According to r2SCAN ΔSCF on r2SCAN+rVV10 geometries, a C atom (bonded to 3 H and C; one of 3 alike) of intact adsorbed AlEt3 on a-SiO₂ (4.1 Si-CH₃/nm²) (surface coverage 0.69 nm⁻²) (remark: not checked against measurements; one small patch, and a learned potential made the glass; at best metastable, as a reacted form is lower) has a C 1s binding energy shift relative to C bonded to 3 H and C in gas-phase AlEt3 of -1.53 eV, an initial-state part of the C 1s shift (relative to C bonded to 3 H and C in gaseous AlEt3) of -0.72 eV and a final-state (screening) part of the C 1s shift (relative to C bonded to 3 H and C in gaseous AlEt3) of -0.81 eV.
According to DFT-LDA, polar orthorhombic Hf₀.₅Zr₀.₅O₂ (space group Pca2₁) ((101) film, 0% epitaxial strain, one Hf₁₆Zr₁₆O₆₄ SQS supercell) (remark: not checked against measurements) has a calculated electronic band gap of 4.05 eV.
At the ωB97M-V//r2SCAN+rVV10 level, the reaction Mo(CO)5* + H2 → Mo(CO)4(H2)* + CO on hydroxylated monoclinic ZrO2(-111), with 4.5 bridging OH per nm², carrying the product of Mo(CO)6 → Mo(CO)5* + CO (simulation cell cross-section 1.33 nm²) (remark: not checked against measurements; the ligand could probably leave far faster unaided) shows an E_TS − E_IS, with the adsorbed state as initial state (IS) of 1.06 eV and a transition-state energy referenced to the reactants at infinite separation of 0.83 eV.
At the r2SCAN + Boltzmann transport with a constant relaxation time level, Zr₅Pb₃ intermetallic (P6₃/mcm) (geometry optimized at the r²SCAN level) (remark: this method missed its lab check on Hall coefficients for a constant mean free path; a component's sign depends on the scattering that is assumed) shows a low-field Hall coefficient R_0 for H ∥ a at T = 295 K of 0.470 ×10⁻¹⁰ m³/C, an ordinary weak-field Hall coefficient at 295 K with the field along the c axis (negative for electron-like carriers) of 13.8 ×10⁻¹⁰ m³/C and a direction-averaged ordinary low-field Hall coefficient R_H at 295 K (negative for electrons) of 4.92 ×10⁻¹⁰ m³/C.
At the rev-vdW-DF2 level, adsorbed PF on the Ni-terminated (100) surface of δ-Ni₂Si (axis convention b < a < c) (remark: this method missed its lab check) shows an energy of formation from HF(g), PH₃(g) and H₂(g) of -1.64 eV.
At the r2SCAN meta-GGA level, F on O's site in amorphous In-Ga oxide (In:Ga = 2:1) (at an O site originally bonded to Ga at 1.90 Å, In at 2.03 Å, In at 2.18 Å, Fermi level at the conduction band minimum, against ½F2 and ½O2) (remark: a learned potential made the glass; not checked against measurements; one site in one model) shows a ΔE_f (charge +1) of -1.56 eV.
At the HSE06-D3(BJ)//r2SCAN+rVV10 level, the reaction Si-H* + MoOF4 → Si-F* + MoHOF3 on Si(100)-2×1:H, with a single H on every dimer atom (simulation cell cross-section 1.18 nm²) (remark: r2SCAN+rVV10 missed its lab check on barriers) shows a transition-state energy referenced to the reactants at infinite separation of 0.50 eV.
According to ωB97M-V//ωB97X-D3(BJ), the gas-phase dissociative electron attachment e⁻ + AlMe2Cl → AlMe2 + Cl⁻ (remark: not checked against measurements) has a thermodynamic threshold (T = 0 K) of 1.78 eV.